Computed values

1. Cd4O3S in I-42m, at a pressure of 12 GPa: r2SCAN (remark: doubtful) mean clamped-ion dielectric constant 6.326, static refractive index n(0) averaged over directions 2.515
2. Y2HfAs3 in P-3m1: BEEF-vdW ρλ figure of merit for c-axis transport 41.18 10⁻¹⁶ Ω m²
3. BaYTe2 in P4/mmm: r2SCAN volume per atom 35.9 Å³/atom
4. Al3NAs2 in I-4m2, at 4 GPa: PBEsol volume per atom 17.0 Å³/atom